Calculated properties

| Crystal | Space group | Case | Method | Remark | Result | observed |
|---|---|---|---|---|---|---|
| rhombohedral bismuth ferrite | R3c, rhombohedral | (0001) plane strained biaxially by -1.5% | r²SCAN | not the ground state | near-Fermi-level density of states (DOS, window half-width ≈ 0.2 eV) 0.327 states/eV per atom; degree of spin polarisation around EF -36.63 %; largest atomic spin magnetic moment 3.628 Bohr magnetons | unstrained BiFeO3 (R3c): ordered moment 3.75 μB (for Fe) |
| trigonal WMo2 | P-3m1, trigonal | (0001) plane strained biaxially by +2.4% | r²SCAN | - | near-Fermi-level density of states (DOS, window half-width ≈ 0.2 eV) 0.522 states/eV per atom; average Fermi velocity 7.499 10⁵ m/s; ΔE vs. the undeformed cell 26.26 meV/atom; mean in-plane stress σ∥ (positive = tensile) 10.89 GPa | - |